BTaO4 in I41/amd by DFT-PBEsol => shear modulus (VRH average) 165.4 GPa, VRH-averaged elastic modulus E 417.6 GPa, elastic stiffness c11 590.6 GPa, elastic stiffness c12 42.88 GPa, elastic stiffness c13 187.5 GPa
InGa2B2P5 in Cm by DFT-PBEsol => shear modulus (VRH average) 63.98 GPa, VRH-averaged elastic modulus E 157.8 GPa, VRH Poisson's ratio 0.233, calculated Vickers hardness (empirical relation) 9.661 GPa, isotropic aggregate VP 6.623 km s⁻¹, polycrystalline transverse sound velocity 3.909 km s⁻¹
In2Ti6O in P-3m1 by MACE-MPA-0 (machine-learned potential) (remark: doubtful: the cell is unstable against strain in DFT) => shear modulus (VRH average) 57.44 GPa, VRH-averaged elastic modulus E 149.3 GPa, elastic stiffness c11 191.6 GPa, elastic stiffness c12 91.87 GPa, elastic stiffness c13 78.82 GPa, elastic stiffness c33 237.3 GPa
Cs3LaSc2S6 in Cm by DFT-HSE06 => shear modulus (VRH average) 23.59 GPa, VRH-averaged elastic modulus E 60.01 GPa, largest normal-mode wavenumber at the simulation cell's Brillouin-zone center 293.0 cm-1, ΔE_mix vs. R3m CsScS2 and R3m CsLaS2 20.46 meV atom⁻¹, VRH Poisson's ratio 0.272, isotropic aggregate VP 4.322 km s⁻¹
W2GeSi3 in Cm by MACE-MPA-0 (machine-learned potential) => shear modulus (VRH average) 179.3 GPa, VRH-averaged elastic modulus E 441.2 GPa, VRH Poisson's ratio 0.230, isotropic aggregate VP 7.005 km s⁻¹, polycrystalline transverse sound velocity 4.147 km s⁻¹, Debye temperature from elastic constants 568.5 K
NiCu2Ba in R3m by PET-OMat-S (machine-learned potential) => shear modulus (VRH average) 21.70 GPa, VRH-averaged elastic modulus E 57.46 GPa, elastic stiffness c11 121.1 GPa, elastic stiffness c12 50.96 GPa, elastic stiffness c13 21.65 GPa, elastic stiffness c33 79.87 GPa
AlZnPdBa in R3m by PET-OMat-S (machine-learned potential) => shear modulus (VRH average) 15.79 GPa, VRH-averaged elastic modulus E 42.64 GPa, elastic stiffness c11 98.78 GPa, elastic stiffness c12 47.60 GPa, elastic stiffness c13 22.18 GPa, elastic stiffness c33 64.82 GPa
RbNaTl2BrCl3 in Pm by PET-OMAD-S (machine-learned potential) => shear modulus (VRH average) 7.47 GPa, VRH-averaged elastic modulus E 19.52 GPa, VRH Poisson's ratio 0.305, isotropic aggregate VP 2.396 km s⁻¹, polycrystalline transverse sound velocity 1.268 km s⁻¹, Debye temperature from elastic constants 133.7 K